DFT results

Formula & System & Theory & Remark & Result \\
\hline
low-density amorphous structure of InGaZnO4 at 4.75 grams per cubic centimetre & In atom (bonded to 4 O; to 5 O without the defect; 2.42 Å from the defect) at an O vacancy (charge +2; the missing O was bonded to 1 In, 1 Ga and 1 Zn; nearest metals In at 2.4 Å, Zn at 2.5 Å, Ga at 3.0 Å, Ga at 3.4 Å and Zn at 3.8 Å) & LAK on r2SCAN geometries & such values missed their lab check, which had only other elements; a learned potential made the glass; includes a lasting rearrangement of the glass & nuclear quadrupole interaction constant C_Q(¹¹⁵In) 382 MHz \\
amorphous indium gallium zinc oxide with an atomic ratio of In:Ga:Zn = 2:1:1 & In atom (bonded to 6 O; 3.99 Å from the defect) at an O vacancy holding one H (charge +1; as H on metal; the missing O was bonded to 3 In and 1 Zn; nearest metals In at 1.9 Å, In at 2.5 Å, Zn at 2.6 Å, In at 2.7 Å and In at 3.3 Å) & DFT-r2SCAN & such values missed their lab check, which had only other elements; a learned potential made the glass; includes a lasting rearrangement of the glass & nuclear quadrupole interaction constant C_Q(¹¹⁵In) -250 MHz; EFG asymmetry parameter η 0.19 \\
amorphous indium gallium zinc oxide with an atomic ratio of In:Ga:Zn = 10:1:1 & In atom (bonded to 5 O; to 6 O without the defect; 2.40 Å from the defect) at an O vacancy (charge +2; the missing O was bonded to 3 In; nearest metals In at 2.4 Å, In at 2.6 Å, In at 2.9 Å, In at 2.9 Å and Zn at 3.2 Å) & HSE06 on r2SCAN geometries & such values missed their lab check, which had only other elements; a learned potential made the glass & nuclear quadrupole interaction constant C_Q(¹¹⁵In) -196 MHz \\
amorphous In2O3 & In atom (bonded to 6 O; 3.46 Å from the defect) at interstitial H (charge +1; as a hydroxyl; nearest metals In at 2.6 Å, In at 2.6 Å, In at 2.6 Å, In at 3.1 Å and In at 3.5 Å) & LAK on r2SCAN geometries & such values missed their lab check, which had only other elements; a learned potential made the glass & nuclear quadrupole interaction constant C_Q(¹¹⁵In) -201 MHz \\